Computed values

We ran LAK on r²SCAN geometries on a Ga atom (bonded to 5 O; 3.51 Å from the defect) at interstitial H (charge +1; as a hydroxyl; nearest metals Ga at 2.4 Å, Ga at 2.5 Å, Ga at 2.5 Å, Ga at 2.6 Å and Ga at 3.0 Å) in Ga2O3 (amorphous) (remark: such values missed their lab check; a learned potential made the glass) and found that its quadrupole coupling C_Q of ⁷¹Ga is -22.4 MHz.